Formula, Symmetry, System, Method, Remark, Result
TaW2MoP4, P3m1, "Bi_W (site 1 of 2), substitution level 1/8", GGA-PBEsol, -, substitution energy 5.2 eV
Sc3CoCu2 (010) surface, Cmmm, thickness t = 20.2 Å, LDA, doubtful: it includes the strain energy of another functional's geometry, surface energy σ 1.4 J/m2